Simulation summary

We ran MACE-MPA-0 (machine-learned potential) on AuGaGeTe4 (I-4) and found that its single-crystal elastic constant C44 is 18.34 GPa and its highest Gamma-point phonon wavenumber of the calculated cell is 194.1 cm^-1. We ran SCAN on the (110) surface of TiMoN (I41md) (4.4 Å film) (remark: doubtful: it includes the strain energy of another functional's geometry) and found that its specific surface energy is 2.9 J/m^2.